DFT results

* Ti9Hf6Rb2C12O6 (space group No. 162), face: (1 1 -4): r²SCAN proportion of the surface exposed as {11−4} planes in the Wulff construction 31 %